First-principles data

Cr2ZrTi2CO4 [Imm2] was studied in DFT (PBEsol), where its density of electronic states g(E) within roughly 0.2 eV on either side of the Fermi level equals 0.612 states/eV per atom, its spin polarisation near the Fermi level equals 27.49 % and its largest on-site spin moment equals 1.976 μB.
Al2Cd3Sr [P6/mmm, hexagonal] was studied in HSE06 hybrid DFT, where its density of electronic states g(E) within roughly 0.2 eV on either side of the Fermi level equals 0.280 states/eV per atom, its VRH shear modulus G equals 24.62 GPa, its aggregate Young's modulus Y (VRH) equals 62.69 GPa, its elastic stiffness coefficient c11 equals 78.59 GPa, its elastic stiffness coefficient c12 equals 28.02 GPa and its elastic stiffness coefficient c13 equals 24.77 GPa.
Pb2La4O [I4/mmm, tetragonal] (-2.4% uniaxial strain along [100]) was studied in MGGAC, where its density of electronic states g(E) within roughly 0.2 eV on either side of the Fermi level equals 1.090 states/eV per atom.
Within optB88-vdW, In2CuNi2 [P-3m1, trigonal] is found to have a density of electronic states g(E) within roughly 0.2 eV on either side of the Fermi level of 0.569 states/eV per atom.